First-principles data

Ca₂HfNbSb₄ in P2/m, No. 10 was studied in DFT-r2SCAN, where its mean distance from the Nb site to its 6 nearest neighbours equals 2.871 Å.